DFT results

r2SCAN on r2SCAN+rVV10 geometries run on clean bixbyite In₂O₃(111) surface, surface O atom (bonded to 3 In, and to Ta of the adsorbate; 0.5 Å below the adsorbate-free surface's top heavy atom) beside reacted TaCl5 (split into Cl4Ta (on In and O) and Cl (on In)), surface coverage 0.56 nm⁻² (remark: other products may be lower) finished: ground-state Bader charge of O = -1.28 e, Bader charge on O in the core-hole state, including the charge of the hole = -0.81 e